Simulation summary

## Na₂Li₂SrP₂ [R3̄m], (112̄0) surface plane, 8.8 Å film
rev-vdW-DF2 results
ionization energy: 3.71 eV

## InAl2AsSb2 [Imm2], (010) surface, 12.9 Å film
HSE06 results
ionization energy: 5.30 eV

## Cd2SnGeAs4 [I-42m], (100) surface, 8.8 Å film
LDA results
ionization energy: 4.88 eV

## MgCd2Sn2Se5 [R3m], (11-20) surface, 4.1 Å film
r²SCAN results
ionization energy: 5.76 eV

## orthorhombic perovskite ZnGeO₃, (001) surface plane, 5.0 Å film
PBEsol results
ionization energy: 6.70 eV

## SrAuP [P6̄m2], (112̄0) surface plane, 6.4 Å film
MS1 results
ionization energy: 3.54 eV

## Ga₅N₂As₂Sb [R3m], (112̄0) surface plane, 3.7 Å film
r2SCAN+D3(BJ) results
ionization energy: 5.54 eV

## Hf₃SSe₂Te₃ [R3], freestanding sheet, 1 layer
BEEF-vdW results
remark: doubtful
ionization energy: 4.98 eV

## CdHgZnS₃ [P2₁], (100) surface plane, 18.1 Å film
BEEF-vdW results
ionization energy: 6.09 eV

## Ge₂AlTaO₆, substitutional Bi on the Ge site in a sheet, 1 in 6
LDA+U results
remark: doubtful
ionization energy: 3.69 eV

## CsAuF6 [R-3m], (11-20) surface, 16.1 Å film
PBEsol results
ionization energy: 8.72 eV

## LiCdPSe₄ [I4̄], (100) surface plane, 12.4 Å film
r²SCAN results
ionization energy: 6.10 eV

## ilmenite-type ZnSnO₃, (101̄1) surface plane, 13.1 Å film
PBEsol results
ionization energy: 6.79 eV

## Ge₂SnF₈ [C2/m], freestanding sheet, 2 layers
optB88-vdW results
ionization energy: 7.38 eV

## Cu₂SiO₃ [Cmc2₁], (110) surface plane, 4.7 Å film
HSE06 results
ionization energy: 6.87 eV

## Sb₂Se₂S, freestanding sheet
HSE06@PBE results
remark: doubtful
ionization energy: 5.59 eV

## ordered GaSe₀.₅S₀.₅ [Cm], freestanding sheet, 1 layer
r2SCAN+D3(BJ) results
remark: doubtful
ionization energy: 6.18 eV

## HgHI [P1], freestanding sheet, 2 layers
PBEsol+D3 results
ionization energy: 6.08 eV

## ordered PdSe₀.₅S₁.₅ [Pc], freestanding sheet, 1 layer
EV93 results
ionization energy: 4.86 eV

## ordered MoS₀.₆Se₁.₄ [Cm], freestanding sheet, 2 layers
r²SCAN results
remark: doubtful
ionization energy: 5.46 eV

## CsNa₂H₂F [Immm], (010) surface plane, 11.5 Å film
PBEsol+D3 results
ionization energy: 3.64 eV

## Rb₂PBr₅ [I4mm], (100) surface plane, 19.3 Å film
mBEEF results
ionization energy: 6.14 eV

## hexagonal CdTe, (101̄0) surface plane, 11.9 Å film
PBEsol results
ionization energy: 5.26 eV
experiment: CdTe (F-43m): ionisation energy = 5.8 eV

## InGaNAs [Pmc2₁], (110) surface plane, 6.6 Å film
PBEsol results
ionization energy: 5.21 eV